DFT results

orthorhombic ordered In1.5Al0.5NP in Amm2, #38 was studied in PBEsol+D3, where its ΔHf equals -0.23 eV atom⁻¹.

monoclinic Mg2HfO4 in C2/m, #12 was studied in DFT-HSE06, where its ΔHf equals -3.17 eV atom⁻¹.